Simulation summary

A surface Hf atom (bonded to 6 O, and to Cl of the adsorbate; 1.2 Å below the adsorbate-free surface's top heavy atom) beside intact adsorbed Cl2 on hydroxylated monoclinic HfO2(001), with 7.6 bridging OH per nm² (coverage 0.95 per nm²) was studied in HSE06 ΔSCF on r²SCAN+rVV10 geometries (remark: its lab check passed, but had no case like this; less sure for a transition metal in a compound), where its E_B(Hf 4f7/2) − E_B(substrate Hf 4f7/2) equals 0.07 eV.